[LDA] Lu-doped wurtzite GaN with Lu on 8.33% of cation sites, (0001) film, equibiaxial strain -2%, one SQS realization (Ga₄₄Lu₄N₄₈), single polarization domain (remark: not checked against measurements): piezoelectric constant e33 = 0.68 C/m², piezoelectric constant e31 = -0.63 C/m², piezoelectric constant e15 = -0.42 C/m², piezoelectric constant e31,f of a clamped film = -0.84 C/m²